Calculated properties

PtAs [P3̄m1, No. 164], V_As⁰, 36-atom supercell, As-rich conditions | rev-vdW-DF2 (remark: doubtful: it includes the strain energy of another functional's geometry) | formation energy: 1.71 eV
Hf₅Zr₃N₈O₄ [Imm2, No. 44] | hybrid DFT (HSE06) | formation energy: -2.29 eV/atom
Rb2PdCl3I [Amm2], (110) surface, 8.2 Å film | hybrid DFT (HSE06) | ionization potential: 6.12 eV
Cd₅S₄Se [I4̄, No. 82] | HISS+SOC | calculated smallest direct gap: 2.334 eV | hole mass (harmonic mean over directions): 0.381 m_e
AgGaTe₂ [P2₁/c, No. 14], (010) facet, 8.2 Å thick film | HISS | ionization potential: 5.93 eV
RhNi₂Zn₃ [P4/mmm, No. 123], (101) facet, 11.0 Å thick film | DFT (r2SCAN) | work function: 4.39 eV
Sc₈Si₃Te₄Se [R3̄m, No. 166], Te_Si⁰, supercell size: 32 atoms, reference: pure elements | r²SCAN+SOC (remark: doubtful: it includes the strain energy of another functional's geometry) | formation energy: -0.89 eV
NaPd₃Si₂ [Imm2, No. 44], V_Na⁰ (site 1 of 2), supercell of 36 atoms | DFT (r2SCAN) | density of states within about 0.4 eV of the Fermi level: 0.231 states/eV per atom